First-principles data

| Formula | Symmetry | Case | Method | Remark | Result |
|---|---|---|---|---|---|
| ordered AlAs0.25Sb0.75 | #115 | - | DFT (PBEsol) | - | bulk modulus K 58 GPa |
| Ti2NbMoN2 | Imm2 | on the lattice of Ti2VMoN2 | r2SCAN meta-GGA | - | bulk resistivity at room temperature 73 micro-ohm cm |
| InO8W2Y | #164 | - | DFT (PBEsol) | - | average ε_∞ 3.424; long-wavelength refractive index n_∞ averaged over polarisation directions 1.850; n_e − n_o -0.086 |
| ordered Sr0.5Ca0.5S | #166 | - | PET-MAD-S 1.6 (machine-learned potential) | - | Voigt–Reuss–Hill shear modulus 36.55 GPa; E_Hill 89.99 GPa; c11 101.3 GPa; c12 29.60 GPa; c13 36.19 GPa; c33 95.27 GPa |
| Ag2GeHgSe3Te | #8 | - | DFT-LDA | without LO-TO splitting | top zone-centre optical mode 259 cm^-1 |
| F3NbRb | #221 | lattice fixed to that of RbVF3 | HSE06 hybrid DFT | doubtful: the cells may be in different spin or electronic states, so their differences needn't come from the stated change | computed E_g 0.0 eV |
| AsB12P | #160 | - | r2SCAN meta-GGA | - | reciprocal of the direction-averaged inverse hole effective mass 0.593 m₀; Γ-point frequency of the computational cell's topmost phonon branch 1042 cm^-1; energy relative to the composition-weighted average of B6P and B6As in their R-3m forms 4.285 meV per atom |
| RbClF6 | R-3m | - | DFT (PBEsol) | - | Θ_D (elastic) 179.7 K |